Calculated properties

When a neutral boron-on-platinum antisite (6-fold site) in B2 Ba1 La1 Pt8 in P6/mmm, No. 191 (supercell size: 36 atoms, reference: pure elements) is calculated with SevenNet-0 (machine-learned potential), the defect formation energy is 1.20 eV. We ran AM05 on a neutral missing titanium atom (site 2 of 2) in Se3 Ti2 in P2_1/m, No. 11 (30-site supercell, μ_Se at the Se-rich limit) (remark: doubtful: it includes the strain energy of another functional's geometry) and found that its defect formation energy is -0.73 eV. When a neutral missing aluminum atom (site 3 of 3) in Al5 As6 In1 in P1, No. 1 (supercell size: 36 atoms, reference: pure elements) is calculated with SevenNet-0 (machine-learned potential), the defect formation energy is 2.31 eV. We ran r2SCAN meta-GGA on a neutral rhodium-on-lithium antisite in Li1 Rh1 Sb1 Sc1 in F-43m, No. 216 (supercell size: 64 atoms, reference: pure elements) and found that its defect formation energy is 1.01 eV.